Calculated properties

| formula | symmetry | case | theory | remark | result |
|---|---|---|---|---|---|
| C | Fd-3m | hydrogen interstitial, charge 0, spin 1/2, about D3d symmetry, nucleus: H with 2 C at 1.13 Å, part of the defect, 1.13 Å from the atom with the most spin | PBEsol on HSE06 geometries | - | ¹H isotropic hyperfine coupling constant -55.0 MHz; axial component b of the ¹H hyperfine tensor (with A∥ = a + 2b) 68.9 MHz; site spin magnetisation (Voronoi-cell integration) 0.115 electrons |
| low-density amorphous InGaZnO₄ (5.53 g/cm³) | - | Ga atom (bonded to 4 O; 3.21 Å from the defect) at interstitial H (charge +1; as a hydroxyl; nearest metals Zn at 2.5 Å, In at 2.6 Å, Zn at 2.6 Å, Ga at 2.7 Å and Zn at 2.9 Å) | r²SCAN | not checked against measurements; a learned potential made the glass; the structure isn't a minimum in HSE06; includes a lasting rearrangement of the glass; without the cell's charged background, about 0.2 eV higher per unit of positive charge; with the core hole its sign may differ | initial-state Ga 1s core-level binding energy shift relative to the Ga average in the defect-free film -0.15 eV; Ga 1s binding energy shift without final-state effects, relative to the same atom in the absence of the defect 0.30 eV |
| SiO₂ with an amorphous structure | - | one Xe atom, at rest in the deepest energy well of a single cell, centered 3.06 Å from the closest atom of the undisturbed matrix, with a closest contact of 3.18 Å between Xe and O | r2SCAN+rVV10 | a learned potential made the glass | Bader charge on Xe 0.04 e; largest shift in position of a host atom 0.15 angstrom; E_strain (glass) 0.05 eV |
| otherwise H-saturated Si(001)(2×1) containing SB steps without rebonding | - | reaction SiH3Cl(g) → SiH2Cl* + H* (dissociative adsorption) at two neighbouring atoms of a step's edge (bare Si and bare Si), surface cell area 4.73 nm² | r2SCAN+rVV10 | its electronic state is in doubt | ZPE correction to the activation barrier, relative to the adsorbed state -0.05 eV; zero-point energy correction to the transition-state energy relative to the separated reactants -0.03 eV |
| W | Im-3m | free-standing 1.04 nm diameter [110] nanowire, 24 atoms per repeat | r²SCAN | magnetic here, unlike the bulk, perhaps spuriously | electronic density of states at the Fermi energy, N(EF) 0.714 states/(eV atom) |
| Co(0001) (clean surface) | - | surface Co atom (bonded to 9 Co, and to O of the adsorbate; 0.1 Å above the adsorbate-free surface's top heavy atom; one of 2 alike) beside intact adsorbed acetylacetone (enol), adsorption density 1.19 nm⁻² | r2SCAN+rVV10 | - | shortest Co–Co bond 2.42 angstrom; maximum Co–Co bond length 2.54 angstrom; Co–O bond length to the adsorbate 2.12 angstrom |
| TiO₂(110) (rutile, clean surface) | - | Cl atom (bonded to Ti of the surface) of the adsorbed product of the step MoO2Cl2 → MoO2Cl* + Cl*, adsorption density 0.87 nm⁻² | r2SCAN ΔSCF on r2SCAN+rVV10 geometries | not checked against measurements; the product may have lower forms | Cl 2p3/2 BE shift (reference: Cl attached to Mo in MoO₂Cl₂ vapor) -2.60 eV; initial-state contribution to the Cl 2p3/2 core-level shift relative to Cl bonded to Mo in gas-phase MoO₂Cl₂ -0.91 eV; screening contribution to the Cl 2p3/2 binding energy shift with respect to Cl bound to Mo in gaseous MoO₂Cl₂ -1.69 eV |
| clean Si(001)-2×1 whose outermost atomic layer is As | - | reaction N (adatom) + As (top layer) → N (top layer) + As (adatom) (an adatom's exchange into the top layer), surface cell area 2.36 nm² | r2SCAN+rVV10 | not checked against measurements | ΔrE -1.09 eV |
| reaction AlCpCl2* → AlCpCl* + Cl* on Al-terminated Al3Ta(110) | - | - | optB88-vdW//rev-vdW-DF2 | this method puts whole depositions too far uphill | reaction energy for separately adsorbed reactants and products 0.49 eV |
| non-crystalline Si₃N₄ with 4.3 surface NH₂ and 4.3 surface NH per square nanometer | - | reaction Ru(tmm)(CO)3 → Ru(tmm)(CO)2* + CO (Ru(tmm)(CO)3 = tricarbonyl(trimethylenemethane)ruthenium) at a full inhibitor layer of butylamine (bound by BuNH2 → C4H11N*; 1.7 per nm²), less one molecule per cell,, 1.16 nm² surface unit cell | r2SCAN+rVV10 | not checked against measurements; a lower path may exist; an unconfirmed saddle; its edge-sharing tetrahedra may be unusually reactive; one patch of a glass that a learned potential made; other bonds change too; the slab has a lower form; the top may be a constrained point on the way into the layer | ETS relative to the separated reactants 0.86 eV; ETS − EIS, with the adsorbed state as initial state (IS) 1.59 eV; ΔETS, inhibited minus uninhibited surface, each at its best site -0.06 eV |
| HfZrO₄ | Pc | gallium substitutional on hafnium, polar orthorhombic phase, Hf and Zr in alternate (001) planes, charge 0, spin 1/2, about C1 symmetry, nucleus: Hf with 7 O at 2.03 to 2.28 Å, 3.77 Å from the atom with the most spin | HSE | a lower, rearranged state exists; the isotropic part lacks core polarization | A_iso(¹⁷⁷Hf) -2.83 MHz; ¹⁷⁷Hf dipolar HFC A_dip (A∥ = A_iso + 2A_dip) 0.08 MHz |
| two H at a single O vacancy site in amorphous In Ga Zn oxide with In, Ga and Zn in the atomic ratio 1:1:2 | - | mean across sites | HSE06 + transition-state theory with r2SCAN prefactors | a learned potential made the glass; not checked against measurements; in r2SCAN it would probably ionise first at some sites | log10 of the lowest-barrier reaction rate (per second) from two H on metals to one H on metal and a hydroxyl at 100 °C in charge state 0 -0.6; log10 of the lowest-barrier reaction rate (per second) from two H on metals to one H on metal and a hydroxyl at 250 °C in charge state 0 3.3; log10 of the lowest-barrier reaction rate (per second) from two H on metals to one H on metal and a hydroxyl at 400 °C in charge state 0 5.5 |
| one F dopant at a first-layer Mo lattice site of the Mo(100) slab | - | F moves off-site on relaxation | RPBE on rescaled rev-vdW-DF2 geometries | the same calculation in rev-vdW-DF2 missed its lab check on pure metals; metastable, as the impurity lies lower away from the site | substitution energy of F for Mo (F referenced to gas-phase HF minus ½ H₂, Mo to solid Mo) -0.17 eV; E_seg (vs. equivalent site 4.6 Å deep, negative when this site is preferred) -4.59 eV |
| Ruddlesden-Popper Ba2SnO4 | - | stress-free, space group I4/mmm, the ideal Ruddlesden-Popper cell's axes a ≤ b | DFT-LDA | this method missed its lab check | lattice constant a 4.108 angstrom; lattice parameter b 4.108 angstrom; lattice parameter c 13.064 angstrom; unit-cell volume per formula unit (V/Z) 110.23 Å³ |
| amorphous Al₂O₃ surface with an OH density of 7.2 nm⁻² | - | tetrakis(dimethylamido)molybdenum adsorbed on a full inhibitor layer of aniline (bound by aniline + OH* → C6H6N* + H2O; 4.5 per nm²), 1.11 nm² surface unit cell | r2SCAN+rVV10 | not checked against measurements; one patch of a glass that a learned potential made; the slab has a lower form | E_ads of the molecule (negative = bound) -0.67 eV |
| AlN | - | hydrogen substitutional on nitrogen, -1 charge state, 1 unpaired spin, H displaced to an interstitial-like position next to a vacancy, without phonon-carrier scattering, isotropic average | PBEsol (partly with r2SCAN force constants) + T-matrix and Boltzmann transport | the same calculation in r2SCAN missed its lab check on dopants that give free carriers; the defect's scattering is probably a little low; leaves out scattering by the defect's spin or reorientation; the change in the bonds probably reaches beyond the atoms calculated; from a small supercell, whose images affect the defect strongly | κL at 300 K with 1 × 10¹⁷ defects/cm³ 311 W m⁻¹ K⁻¹; κL at 300 K with 1 × 10¹⁸ defects/cm³ 299 W m⁻¹ K⁻¹; phonon contribution to the thermal conductivity at 300 K with 1 × 10¹⁹ defects per cm³ 232 W m⁻¹ K⁻¹; lattice thermal conductivity at 300 K for a defect concentration of 1 × 10²⁰ cm⁻³ 103 W m⁻¹ K⁻¹ |
| gas-phase dissociative electron attachment e⁻ + Ga(SiMe3)Cl2 → Ga(SiMe3)Cl⁻ + Cl | - | - | ωB97M-V//ωB97X-D3(BJ) | not checked against measurements | thermodynamic energy threshold E_thr at 0 K 2.57 eV |
| amorphous In-Ga-Zn-O (In:Ga:Zn = 1:3:6) | - | In atom (bonded to 5 O; 3.66 Å from the defect) at an O vacancy (charge 0; the missing O was bonded to 1 Ga and 2 Zn; nearest metals Zn at 1.6 Å, Ga at 1.6 Å, Zn at 2.2 Å, Zn at 2.6 Å and Ga at 3.3 Å) | HSE06 on r2SCAN geometries | such values missed their lab check, which had only other elements; a learned potential made the glass; the sign means little, as η is near 1 | ¹¹⁵In quadrupole coupling C_Q (eQV_zz/h) 162 MHz |
| amorphous In-Ga-Zn-O (In:Ga:Zn = 1:1:4) | - | Ga atom (bonded to 4 O; 3.27 Å from the defect) at interstitial H (charge -1; as H on metal; nearest metals Zn at 1.7 Å, In at 2.0 Å, Zn at 2.4 Å, Zn at 3.1 Å and Ga at 3.3 Å) | r²SCAN | such values missed their lab check; a learned potential made the glass; usually not the lowest form at this charge; the sign means little, as η is near 1 | NQCC C_Q for Ga-71 -15.9 MHz; asymmetry parameter of the nuclear quadrupole interaction 0.91 |
| HfPdGa | P-62c | relaxed using the r2SCAN functional | HSE06 + Boltzmann transport with a constant mean free path | not checked against measurements | orbital MR (B ⊥ I, Bλ = 100 T nm, three-axis average) 2.1 %; orbital MR (B ⊥ I, Bλ = 1000 T nm, three-axis average) 51 %; longitudinal orbital magnetoresistance Δρ/ρ at Bℓ = 100 T nm, averaged over three axes 1.1 %; longitudinal orbital magnetoresistance Δρ/ρ at Bℓ = 1000 T nm, averaged over three axes 27 % |
| fluorinated monoclinic HfO₂(-111) surface (18.3 F/nm²) | - | surface F atom (bonded to Hf; 0.5 Å below the adsorbate-free surface's top heavy atom) beside intact adsorbed EtOH, adsorption density 0.76 nm⁻² | r2SCAN ΔSCF on r2SCAN+rVV10 geometries | its lab check passed, but had no case like this; the surface is metastable, as it has a lower form; a bond of the surface opens | F 1s binding energy (referenced to the vacuum level of the adsorbate-free surface, calibrated to one measured line) 691.15 eV |
| gas-phase ion-pair dissociation e⁻ + NbF₅(OH₂) → NbF₄(OH₂)⁺ + F⁻ + e⁻ | - | - | r2SCAN-D4//ωB97X-D3(BJ) | not checked against measurements | thermodynamic energy threshold E_thr at 0 K 9.41 eV |
| reaction Si2* → 2 Si* on Si-terminated tetragonal MoSi2(112) | - | - | harmonic transition-state theory on rev-vdW-DF2 | this method missed its lab check on barriers; the surface itself rearranges; the saddle has no imaginary mode on a rigid slab | base-10 logarithm of the forward reaction rate constant in s⁻¹ at 200 °C 10.7; base-10 logarithm of the forward reaction rate constant in s⁻¹ at 300 °C 11.1; base-10 logarithm of the forward reaction rate constant in s⁻¹ at 400 °C 11.4 |
| clean (110)-oriented GaAs surface | - | Hf atom (in Cl3Hf; bonded to 3 Cl, and to As of the surface) of the adsorbed product of the step HfCl4 → HfCl3* + Cl*, adsorption density 0.74 nm⁻² | r2SCAN on r2SCAN+rVV10 geometries | the product may have lower forms; less sure, as electrons probably drifted into a level that the hole pulls down | final-state Bader charge of Hf, including the core-hole charge 1.96 e; Bader electrons gained by the adsorbate upon core-hole creation (overestimates the charge transfer) 0.70 |